DFT results

At the r²SCAN level, B3 BeTe (temperature: 300) shows a c-axis lattice thermal conductivity at 300 K from the Boltzmann transport equation with r2SCAN of 77.82 W/(m·K) and a lattice thermal conductivity enhancement on isotopic purification at 300 K (r2SCAN) of 97.94 %. At the r2SCAN+rVV10 level, Cu2GaAlTe4 in I-4 (temperature: 300) shows a c-axis lattice thermal conductivity at 300 K from the Boltzmann transport equation with r2SCAN of 12.08 W/(m·K).